Formula & Space group & Functional & Remark & Mixing energy relative to BeCu$_{2}$SnTe$_{4}$ and BeAg$_{2}$SnTe$_{4}$ in the I$\bar{4}$2m structure [meV per atom] \\
\hline
tetragonal BeCuAgSnTe$_{4}$ & I$\bar{4}$, tetragonal & LAK & doubtful: it includes the strain energy of another functional's geometry & 4.998 \\